r2SCAN gives the (010) face of orthorhombic gold sesquioxide in Fdd2 (top layer O, then Au) an E_CBM − ESS (lowest unoccupied surface state) of 0.77 eV and an average surface stress (fxx + fyy)/2 (positive in tension) of 0.5 N/m.